Calculated properties

rhombohedral potassium iodate [R3, no. 146] by r2SCAN => magnetic moment 0.00 μ_B/atom
triclinic F₃H₄NS [P1̄, no. 2] by r2SCAN+D4 => magnetic moment 0.00 μ_B/atom
triclinic C₇H₅N₃S₂ [P1, no. 1] by r2SCAN => magnetic moment 0.00 μ_B/atom
cubic CdF₆Np [Fm3̄m, no. 225] by r2SCAN => magnetic moment 0.00 μ_B/atom